{"compound": "beta-Ga2O3", "system": "Ti replacing Ga paired with Li replacing Ga, charge 0, spin 1/2, on the Ga site with 4 O at a mean 1.84 Å and the Ga site with 6 O at a mean 2.00 Å, about C1 symmetry, nucleus: Ga with 4 O at 1.82 to 1.89 Å, 1.89 Å from the atom with the most spin", "method": "r2SCAN on HSE06 geometries", "e²qQ/h for ⁶⁹Ga [MHz]": -21.9, "spin-up minus spin-down electron count in the atom's Voronoi cell [electrons]": -0.007}
{"compound": "alpha-GaN", "system": "Pb replacing Ga, charge 0, spin 1/2, about C3v symmetry, nucleus: Ga with 4 N at 1.95 to 1.96 Å, 2.92 Å from the atom with the most spin", "method": "HSE", "e²qQ/h for ⁶⁹Ga [MHz]": 5.21, "EFG asymmetry parameter η": 0.00, "spin-up minus spin-down electron count in the atom's Voronoi cell [electrons]": 0.002, "d-orbital spin population in the atom's PAW sphere [electrons]": 0.001}